Crystal & Symmetry & Case & Theory & Remark & Result \\
\hline
N solute at the bcc Mo Σ5 (001) twist grain boundary & - & A = 0.99 nm² per solute & DFT-PBEsol & only its sign in r2SCAN was checked against measurements & Rice-Wang strengthening energy per solute atom (positive = strengthening, negative = embrittling), solute in its most stable site on either fracture surface -0.48 eV \\
monoclinic (P21/c) Hf0.5Zr0.5O2 with Y on 12.5% of the cation sites and W on 6.25% of the cation sites & - & stress-free, one quasi-random Hf13Zr13Y4W2O64 cell & DFT-PBEsol & - & ⟨ε^S⟩, static relative permittivity 20.6; lowest eigenvalue of the clamped static dielectric tensor 16.5; intermediate principal static dielectric constant at constant strain 21.5; largest principal static dielectric constant at fixed strain 23.7 \\
perovskite BaTiO3 with 1 Ca for Ba in 8 formula units & - & stress-free, space group Cm, pseudocubic axes a ≤ b ≤ c, single domain at 0 K and fixed strain & DFT-PBEsol & the same calculation in r2SCAN+rVV10 missed its lab check; functionals give different space groups; seems to include a switch that may be irreversible; the cell is polar, so this may be a frozen ferroelectric's response & relative permittivity ε$_{r}$ in the b direction from the D–E chord between ±1 MV/cm 260; induced polarization along b at 1 MV/cm (stiffer sense) 7.38 μC/cm²; stored energy density at 1 MV/cm along the b axis for the stiffer field polarity 3.35 J/cm³; b-axis polarization induced by a 1 MV/cm field of the softer polarity 38.48 μC/cm²; volumetric capacitive energy density at 1 MV cm⁻¹ along b, for the field sign giving the larger induced polarization 5.92 J/cm³ \\
aqueous cleavage of the Ge-Ge bond of Ge(OGeH3)3-GeH3 (a cluster model of germanium under its native oxide) by OH⁻ & - & microsolvated by 3 extra waters, 1 mol/L etchant, associative route & LC-ωPBE-D3(BJ)/SMD//B3LYP-D4 & this method missed its lab check; ωB97M-V's barriers for Ge and SiGe are far above those from measured etch rates & Gibbs energy of activation at 25 °C taken as the largest increase from the reactants or any preceding minimum 92.6 kJ mol⁻¹; log10 k (Eyring, per bond, k in s⁻¹, 25 °C, 1 M etchant) -3.4 \\
non-crystalline InGaZnO$_{4}$ & - & Zn atom (bonded to 5 O; 3.89 Å from the defect) at an O vacancy holding one H (charge -1; as H on metal; the missing O was bonded to 1 In, 1 Ga and 1 Zn; nearest metals Zn at 2.0 Å, In at 2.1 Å, Ga at 2.2 Å, Ga at 2.6 Å and Ga at 2.9 Å) & LAK on r2SCAN geometries & such values missed their lab check; a learned potential made the glass; it may ionize in a larger cell; metals trap two of the electrons, and in HSE06 such forms are almost never as stable as charge +1 & ⁶⁷Zn quadrupole coupling C_Q (eQV_zz/h) -27.8 MHz \\
molybdenite (MoS$_{2}$) & P6$_{3}$/mmc, #194 & N in an interstitial position (N$_\text{i}$), chemical potentials referenced to the elemental phases & r2SCAN+rVV10 with HSE06 band edges & a lower state may be missing; not checked against measurements & defect formation energy with E$_{F}$ halfway between the VBM and CBM 2.54 eV; thermodynamically stable charge state at E$_{F}$ = E$_{VBM}$ + E$_{g}$/2 -1 e \\
H interstitial near the nitrided SiO$_{2}$/4H-SiC interface on the polar faces & - & depth 1.1 Å in a-SiO$_{2}$ from interface 1, Si-face 4H-SiC(0001)/nitrided SiO$_{2}$, binds to 1 C in charge state +2 and to 1 Si in charge state -1 & HISS & one site in one model; shallow levels aren't counted; includes a wider rearrangement of the stack & most stable defect charge state at the valence-band edge of 4H-SiC 2 e; stable charge state at the CBM of 4H-SiC -1 e \\
cubic In$_{2}$O$_{3}$ & - & F dopant on an O site (F$_\text{O}$) & r2SCAN with HSE06 band edges & a further charge may be stable; this method missed its lab check & max. stable charge state q 1 e; minimum stable charge q$_{min}$ 0.00 e \\
clean RuAl(110) surface & - & Si atom (bonded to N and 3 C) of intact adsorbed SiMe3(NMe2), surface coverage 1.00 nm⁻² & RPBE ΔSCF on r2SCAN+rVV10 geometries & its lab check passed, but had no case like this; the hole is probably overscreened in this small cell & Fermi-referenced Si 2p3/2 XPS binding energy calibrated to a single measured peak 101.11 eV \\
polar orthorhombic (Pca21) HfO2 with Y on 6.25% of the cation sites and compensating vacancies on 1.56% of the O sites & - & stress-free, one quasi-random Hf30Y2O63 cell, uniform polarization reversal through the tetragonal structure & HSE06 on r2SCAN+rVV10 geometries & not checked against measurements; the tetragonal structure is distorted & ferroelectric switching barrier 61.0 meV per formula unit \\
diamond cubic Si & - & N–As complex (N$_\text{i}$–As$_\text{Si}$), charge +1, spin 1/2, about C1 symmetry, nucleus: Si with 4 Si at 2.33 to 2.36 Å, 3.72 Å from the atom with the most spin, the higher in isotropic coupling's size of 2 such & PBEsol on HSE06 geometries & this charge is never the stable one & Voronoi spin population of the atom 0.029 electrons \\
TiAl$_{3}$ & I4/mmm, #139 & vacancy-mediated Ga diffusion, substitutional on the Al site, paired with V_Al & DFT-r2SCAN & not checked against measurements; an upper bound; activation energies built on it missed their lab check & in-plane migration barrier, (001) plane 1.03 eV; upper bound on the migration barrier for three-dimensional diffusion 1.35 eV; highest transition-state energy among the impurity hops, referenced to the ground-state impurity–vacancy complex 0.87 eV \\